Computed values

* NTa, slab cut parallel to the (11-20) plane, about 10 Å thick, with Nb for the outermost Ta: DFT (PBE) mean nearest-neighbor separation 2.175 Å, vertical height h between the lowest and highest atoms 8.688 Å, shortest interatomic distance between a substituted site and the remainder of the film 2.073 Å
* Cr5W2 (space group No. 12), (110) surface, 12.0 Å film: optB88-vdW (remark: doubtful) near-Fermi-level density of states (DOS, window half-width ≈ 0.2 eV) 0.952 states/eV per atom
* BNi2 (space group No. 140), (101) surface, 4.8 Å film: SevenNet-0 (machine-learned potential) surface energy γ 2.0 J/m^2
* C2SiTa (space group No. 160), neutral silicon-on-tantalum antisite, 28-atom cell: DFT (PBE) average outward relaxation of the first-neighbor shell around the defect -0.147 Å, greatest distance moved by any host atom 0.184 Å
* 3C-GaP, (110) surface, 5.8 Å film: revPBE (remark: doubtful: it includes the strain energy of another functional's geometry) surface energy γ 0.7 J/m^2; vs expt.: surface energy = 1.9 J/m² (zinc-blende, (110) face)
* PdSe2 (space group No. 205), (001) surface, 6.3 Å film: DFT (r2SCAN) VBM depth below vacuum 5.3 eV
* ordered Ge0.5Si0.5O2 (space group No. 7), neutral oxygen monovacancy (site 4 of 4), 24-atom cell: DFT (PBEsol) average outward relaxation of the first-neighbor shell around the defect -0.290 Å, greatest distance moved by any host atom 0.453 Å
* vacancy-ordered double perovskite Br6Cs2Sn, (111) surface, 12.5 Å film: DFT (PBEsol) electron affinity χ 4.7 eV
* FeB2 (space group Pnma), (100) surface, 4.8 Å film: LAK VBM depth below vacuum 5.1 eV
* GeN2OSi (space group No. 4), antimony dopant on a germanium site, 1 in 6: DFT (PBEsol) total spin magnetic moment of the cell 1 μ_B, maximum site-projected spin moment 0.436 μ_B
* SnSSe (space group Cm), sheet, 1 layer: vdW-DF-C09 (remark: doubtful) electron affinity χ 5.4 eV
* ordered MgS0.5Se0.5 (space group No. 115), neutral magnesium monovacancy, 32-atom cell: DFT (PBE) total spin magnetic moment of the cell 2.001 μ_B, maximum site-projected spin moment 0.299 μ_B
* NiAs-type CrSb, (10-10) surface, 13.9 Å film: DFT (LDA) (remark: doubtful: a reported test of magnetic order or of stability may not show what is said of it) total magnetic moment per atom 1.4 μ_B/atom
* chalcopyrite AgAlS2, (110) surface, 4.0 Å film: PBEsol+D3(BJ) VBM depth below vacuum 6.3 eV
* L11 PtCu (space group R-3m), neutral Cu vacancy, 32-atom cell, Pt-rich: DFT (PBE) energy of formation 0.8 eV
* SSiTe (space group No. 24): DFT (PBE) mean atomic volume 29 A^3/atom
* In2GaAl2As5 (space group Cm), Se substituting for As (next to 1 Al and 3 In), 1 in 15: DFT (PBE) cell parameter a 7.300 Å, cell parameter along the b axis 4.196 Å, unit-cell edge length c 17.28 Å, average bond length at the dopant site (4 nearest neighbors) 2.684 Å, per-atom volume change ΔV/V0 1.275 %
* Hf2S3Se3Zr (space group No. 156), chlorine dopant on a sulfur site (site 3 of 3), 1 in 12: SevenNet-0+D3(BJ) (machine-learned potential) ΔE_sub -0.4 eV
* TaMo3 (space group R-3m), neutral Ta-on-Mo antisite, 32-atom cell, Ta-rich: DFT (PBEsol) energy of formation -0.3 eV
* beta-N4Si3, (0001) surface, 4.4 Å film: DFT (PBEsol) surface energy γ 3.0 J/m^2; vs expt.: N4Si3 (phase not stated): mean surface energy = 1.8 J/m² (clean powder surface)
* ordered Si2.25Ge0.75N4 (space group No. 1), neutral nitrogen monovacancy (site 8 of 16), 28-atom cell, from the pure elements: DFT (LDA) energy of formation 6.0 eV
* 2H-CSi (space group No. 186), (10-10) surface, 10.7 Å film, hydrogen-capped: DFT (LDA) surface energy referenced to the bulk and molecular H2 -0.273 J/m^2
* ordered W0.75Mo0.25S2 (space group No. 25), neutral interstitial lithium, 24-atom cell, from the pure elements: r2SCAN+rVV10 (remark: doubtful: it includes the strain energy of another functional's geometry) energy of formation -0.3 eV
* GeSiTi (space group No. 15), (001) surface, 10.9 Å film: DFT (PBE) mean nearest-neighbor separation 2.565 Å, film thickness t from the outermost nuclear positions 9.146 Å, separation of the closest pair of atoms 2.475 Å